Simulation summary

Formula	Space group	Case	Method	Surface energy [J/m²]
Zr3Ni6Si2	Im-3m	(310) surface	r2SCAN	2.38
molybdic anhydride	P6<sub>3</sub>/m, hexagonal	(21-30) surface plane	r2SCAN+U+rVV10	0.41
Zr2AlSi3	Amm2	(111) surface	r2SCAN	1.56
Mn<sub>6</sub>SiB<sub>2</sub>	Immm, orthorhombic	(011) surface plane	r2SCAN	2.23
Ca<sub>9</sub>W<sub>2</sub>O<sub>9</sub>	I4/mmm, tetragonal	(001) surface plane	r2SCAN	0.70
BSCl	Pnma, orthorhombic	(100) surface plane	r2SCAN+rVV10	0.14
CuAl	P213	(110) surface	r2SCAN	1.21
gadolinium hafnate	Fd-3m, cubic	(211) surface plane	r2SCAN	1.87
Gd<sub>5</sub>Rh<sub>11</sub>	P3m1, trigonal	(10-11) surface plane	r2SCAN	1.73
KBa<sub>3</sub>SiS<sub>3</sub>	Pban, orthorhombic	(001) surface plane	r2SCAN	0.18
Na<sub>3</sub>PbNb<sub>4</sub>O<sub>12</sub>	Im-3, cubic	(110) surface plane	r2SCAN	1.20
Ba5Ni2Bi	I4/mcm	(100) surface	r2SCAN	0.32
ordered W<sub>0.5</sub>Mo<sub>0.5</sub>O<sub>3</sub>	Pc, monoclinic	(010) surface plane	r2SCAN	0.39
(0001) Li2Ba2AgAsTe2 surface	P-3m1, no. 164	-	r2SCAN+rVV10	0.35
Ta<sub>2</sub>GeC	P6<sub>3</sub>/mmc, hexagonal	(10-12) surface plane	r2SCAN	2.28
Mg2SnSiP4	I-4	(100) surface	r2SCAN	1.05